First-principles data

YSc2Zr2 (#127) was studied in DFT (r2SCAN), where its average Bader volume per Y atom equals 21.6 Å^3, its average Bader volume per Sc atom equals 16.3 Å^3 and its average Bader volume per Zr atom equals 37.5 Å^3. Within DFT (r2SCAN), BiCr4Se8 (#166) is found to have an average Bader volume per Bi atom of 24.0 Å^3, an average Bader volume per Cr atom of 10.6 Å^3 and an average Bader volume per Se atom of 30.5 Å^3. C17H12N2O4 (#2) was studied in r2SCAN+rVV10, where its average Bader volume per C atom equals 9.8 Å^3, its average Bader volume per H atom equals 6.6 Å^3, its average Bader volume per O atom equals 16.1 Å^3 and its average Bader volume per N atom equals 11.9 Å^3. Sr2La2CuMnO8 (#12) was studied in r2SCAN+U, where its average Bader volume per Sr atom equals 16.3 Å^3, its average Bader volume per La atom equals 17.6 Å^3, its average Bader volume per Cu atom equals 8.2 Å^3, its average Bader volume per Mn atom equals 6.6 Å^3 and its average Bader volume per O atom equals 12.9 Å^3. U2Pd2Sn (#127) was studied in DFT (r2SCAN), where its average Bader volume per U atom equals 21.7 Å^3, its average Bader volume per Pd atom equals 21.6 Å^3 and its average Bader volume per Sn atom equals 27.3 Å^3. Sc3AsS (#62) was studied in DFT (r2SCAN), where its average Bader volume per Sc atom equals 13.4 Å^3, its average Bader volume per As atom equals 29.5 Å^3 and its average Bader volume per S atom equals 26.0 Å^3. Within DFT (r2SCAN), CaFeN3 (#51) is found to have an average Bader volume per Ca atom of 12.7 Å^3, an average Bader volume per Fe atom of 13.4 Å^3 and an average Bader volume per N atom of 14.3 Å^3. Within r2SCAN+U+rVV10, Cs2RbFeCl6 (#225) is found to have an average Bader volume per Cs atom of 41.2 Å^3, an average Bader volume per Rb atom of 24.8 Å^3, an average Bader volume per Fe atom of 9.0 Å^3 and an average Bader volume per Cl atom of 33.6 Å^3. Within r2SCAN+rVV10, Ca4SbNTe (#63) is found to have an average Bader volume per Ca atom of 14.3 Å^3, an average Bader volume per Sb atom of 53.8 Å^3, an average Bader volume per N atom of 19.0 Å^3 and an average Bader volume per Te atom of 50.0 Å^3. YPt2Cu2 (I4/mmm) was studied in DFT (r2SCAN), where its average Bader volume per Y atom equals 14.2 Å^3, its average Bader volume per Pt atom equals 23.0 Å^3 and its average Bader volume per Cu atom equals 12.9 Å^3. Within DFT (r2SCAN), Li2CaSiSe4 (I-42m) is found to have an average Bader volume per Li atom of 3.9 Å^3, an average Bader volume per Ca atom of 15.3 Å^3, an average Bader volume per Si atom of 7.7 Å^3 and an average Bader volume per Se atom of 37.4 Å^3. Sr2CdZnO2Se2 (P3m1) was studied in DFT (r2SCAN), where its average Bader volume per Sr atom equals 18.8 Å^3, its average Bader volume per Cd atom equals 20.4 Å^3, its average Bader volume per Zn atom equals 14.0 Å^3, its average Bader volume per O atom equals 18.7 Å^3 and its average Bader volume per Se atom equals 32.8 Å^3. CuMn5Br12 (#12) was studied in r2SCAN+U+rVV10, where its average Bader volume per Cu atom equals 11.7 Å^3, its average Bader volume per Mn atom equals 12.1 Å^3 and its average Bader volume per Br atom equals 33.5 Å^3. Within DFT (r2SCAN), LaTiS3 (#62) is found to have an average Bader volume per La atom of 19.9 Å^3, an average Bader volume per Ti atom of 9.7 Å^3 and an average Bader volume per S atom of 24.1 Å^3. Sr6InSi2 (#71) was studied in DFT (r2SCAN), where its average Bader volume per Sr atom equals 26.0 Å^3, its average Bader volume per In atom equals 68.7 Å^3 and its average Bader volume per Si atom equals 45.0 Å^3. ErZn3 (#62) was studied in DFT (r2SCAN), where its average Bader volume per Er atom equals 16.5 Å^3 and its average Bader volume per Zn atom equals 17.9 Å^3. Within r2SCAN+rVV10, GaSnBrCl4 (#12) is found to have an average Bader volume per Ga atom of 11.0 Å^3, an average Bader volume per Sn atom of 24.3 Å^3, an average Bader volume per Br atom of 38.6 Å^3 and an average Bader volume per Cl atom of 34.0 Å^3. Hf6RuSn2 (#189) was studied in DFT (r2SCAN), where its average Bader volume per Hf atom equals 17.8 Å^3, its average Bader volume per Ru atom equals 25.4 Å^3 and its average Bader volume per Sn atom equals 28.6 Å^3. Fe12O13 (#1) was studied in r2SCAN+U, where its average Bader volume per Fe atom equals 8.9 Å^3 and its average Bader volume per O atom equals 11.8 Å^3. AcNpN2I (#11) was studied in r2SCAN+rVV10, where its average Bader volume per Ac atom equals 25.7 Å^3, its average Bader volume per Np atom equals 21.2 Å^3, its average Bader volume per N atom equals 15.8 Å^3 and its average Bader volume per I atom equals 47.6 Å^3. PtBr3 (#148) was studied in r2SCAN+rVV10, where its average Bader volume per Pt atom equals 17.8 Å^3 and its average Bader volume per Br atom equals 29.9 Å^3. Within DFT (r2SCAN), TaV2Mo6 (P-1) is found to have an average Bader volume per Ta atom of 16.0 Å^3, an average Bader volume per V atom of 11.7 Å^3 and an average Bader volume per Mo atom of 16.4 Å^3. Ti3Zn3N (#227) was studied in DFT (r2SCAN), where its average Bader volume per Ti atom equals 10.8 Å^3, its average Bader volume per Zn atom equals 16.1 Å^3 and its average Bader volume per N atom equals 11.9 Å^3. Within DFT (r2SCAN), Fe2PtCu (#59) is found to have an average Bader volume per Fe atom of 10.7 Å^3, an average Bader volume per Pt atom of 18.7 Å^3 and an average Bader volume per Cu atom of 11.3 Å^3.